Simulation summary

## CuNaO₂ (C2/m, No. 12), (010) facet, 6.9 Å slab
DFT (PBE) results
electron affinity χ: 3.7 eV

## GaInSe₂ (P6₃mc, No. 186), freestanding sheet, 2 ML
PBE+D3(BJ) results
calculated minimum vertical band gap: 1.114 eV